| Formula | Space group | Case | Method | Remark | Result |
|---|---|---|---|---|---|
| nickel phosphorus triselenide | R-3 | free-standing 2D crystal, thickness of 2 layers | TM | not the ground state | ionization energy 4.98 eV |
| La4InTe3 | I4/mmm | - | hybrid DFT (HSE06) | - | calculated band gap 0.00 eV |
| YGa3Al2 | P-3m1 | (10-10) surface, 3.9 Å film | HSE12 | - | calculated band gap 0.00 eV |
| RuCo2NiRh2Al6 | Pmm2 | - | DFT (r2SCAN) | - | density 7.207 g/cm³; mean distance to the nearest neighbour 2.499 Å; lattice constant a 2.939 Å; lattice constant b 5.831 Å; lattice constant c 8.676 Å; mean distance from Ni to its 14 nearest neighbours 2.702 Å |
| Ca3SnF2 | Cmcm | neutral Sn vacancy, 24-atom cell, from the pure elements | DFT (LDA) | doubtful: it includes the strain energy of another functional's geometry | defect formation energy 3.75 eV |
| Ag1 Br6 Cs2 Cu1 | I4/mmm | Ba-on-Cs substitution, Ba doping level: 12.5% | DFT (r2SCAN) | - | largest spin moment on one atom 0.169 μB |
| H1 O2 Rb1 S1 | C2/m | neutral Rb vacancy (10-fold site), 40-atom simulation cell | DFT (LDA) | - | calculated widest gap near the Fermi level 3.112 eV; calculated gap between filled and empty levels 0.000 eV |
| ordered Hf2.5Zr0.5Cu5 | I4mm | - | MACE-MPA-0 (machine-learned potential) | - | volume 15.7 Å³/atom |